Compound & Symmetry & Theory & Remark & Density of states within about 0.4 eV of the Fermi level [states/eV per atom] \\
\hline
Zr8ZnN4 & P-1 & DFT (PBEsol) & doubtful: it relaxed to a cell whose proportions differ from the given one's by over 8% & 0.598 \\